DFT results

Calculations on GaAgPd5 (P4/mmm) with r2SCAN meta-GGA yield a reflectance (450 nm) of 52 %, a reflectance (550 nm) of 57 %, a reflectance (633 nm) of 60 % and a reflectance (650 nm) of 61 %.

Calculations on AuLaSi (P6_3/mmc) with r2SCAN meta-GGA yield a reflectance (450 nm) of 38 %, a reflectance (550 nm) of 37 %, a reflectance (633 nm) of 40 % and a reflectance (650 nm) of 40 %.

Calculations on AuLi3 (Fm-3m) with r2SCAN meta-GGA yield a reflectance (450 nm) of 87 %, a reflectance (550 nm) of 89 %, a reflectance (633 nm) of 90 % and a reflectance (650 nm) of 90 %.

Calculations on Ga2Zn3Y2 (C2/m) with r2SCAN meta-GGA yield a reflectance (450 nm) of 52 %, a reflectance (550 nm) of 52 %, a reflectance (633 nm) of 53 % and a reflectance (650 nm) of 53 %.

Calculations on AlRu6Hf5 (Immm) with r2SCAN meta-GGA yield a reflectance (450 nm) of 45 %, a reflectance (550 nm) of 49 %, a reflectance (633 nm) of 51 % and a reflectance (650 nm) of 51 %.

Calculations on La6AsSe5 (C2/m) with r2SCAN+rVV10 yield a reflectance (450 nm) of 18 %, a reflectance (550 nm) of 16 %, a reflectance (633 nm) of 15 % and a reflectance (650 nm) of 19 %.

With r2SCAN meta-GGA, we obtain for Cu3Pt2 (R-3m) a reflectance (450 nm) of 58 %, a reflectance (550 nm) of 67 %, a reflectance (633 nm) of 73 % and a reflectance (650 nm) of 73 %.

With r2SCAN meta-GGA, we obtain for Sn2ZnCa2 (C2/m) a reflectance (450 nm) of 57 %, a reflectance (550 nm) of 53 %, a reflectance (633 nm) of 53 % and a reflectance (650 nm) of 53 %.